Computed values

According to r2SCAN, Sc3AgN (I4/mcm, #140) has a colour CIELAB (L*) of 71, a colour CIELAB (a*) of -1, a colour CIELAB (b*) of 3 and a colour CIELAB (C*) of 3.
At the r2SCAN level, Ca3Au2Sn3 (Cmcm, #63) shows a colour CIELAB (L*) of 77, a colour CIELAB (a*) of -1, a colour CIELAB (b*) of -2 and a colour CIELAB (C*) of 3.
At the r2SCAN level, TaNi4Au (F-43m, #216) shows a colour CIELAB (L*) of 79, a colour CIELAB (a*) of 8, a colour CIELAB (b*) of 0.00 and a colour CIELAB (C*) of 8.
At the r²SCAN+U level, MnNpO4 (Cmmm, #65) shows a colour CIELAB (L*) of 51, a colour CIELAB (a*) of -1, a colour CIELAB (b*) of -6 and a colour CIELAB (C*) of 6.
At the r2SCAN level, SrPdAl (Pnma, #62) shows a colour CIELAB (L*) of 81, a colour CIELAB (a*) of -1, a colour CIELAB (b*) of 0.00 and a colour CIELAB (C*) of 1.
At the r2SCAN level, MoRu (C2/m, #12) shows a colour CIELAB (L*) of 85, a colour CIELAB (a*) of 1, a colour CIELAB (b*) of 1 and a colour CIELAB (C*) of 2.
At the r2SCAN level, BaInGa2 (Pnma, #62) shows a colour CIELAB (L*) of 80, a colour CIELAB (a*) of 0.00, a colour CIELAB (b*) of 2 and a colour CIELAB (C*) of 2.
According to r2SCAN, Hf2FeCo (P4/mmm, #123) has a colour CIELAB (L*) of 74, a colour CIELAB (a*) of -1, a colour CIELAB (b*) of -3 and a colour CIELAB (C*) of 3.
At the r2SCAN level, La2Pt3Sb (Fmmm, #69) shows a colour CIELAB (L*) of 76, a colour CIELAB (a*) of 2, a colour CIELAB (b*) of 0.00 and a colour CIELAB (C*) of 2.
According to r2SCAN, Mg2Al3Si2 (C2/m, #12) has a colour CIELAB (L*) of 87, a colour CIELAB (a*) of 4, a colour CIELAB (b*) of -1 and a colour CIELAB (C*) of 4.
According to r²SCAN+rVV10, SrAu2Sb2 (P4/nmm, #129) has a colour CIELAB (L*) of 76, a colour CIELAB (a*) of -3, a colour CIELAB (b*) of 3 and a colour CIELAB (C*) of 4.
At the r2SCAN level, Ni9Ga2Te (P4/mmm) shows a colour CIELAB (L*) of 85, a colour CIELAB (a*) of -2, a colour CIELAB (b*) of 8 and a colour CIELAB (C*) of 8.